First-principles data

We ran PBEsol on Cu$_{3}$SnTe$_{4}$ (I$\bar{4}$2m) and found that its density of states within about 0.2 eV of the Fermi level is 0.404 states/eV per atom, its shear modulus (Hill average) is 18.60 GPa, its Young's modulus (Hill average) is 50.42 GPa, its elastic constant C11 is 73.86 GPa, its elastic constant C12 is 50.73 GPa and its elastic constant C13 is 49.97 GPa.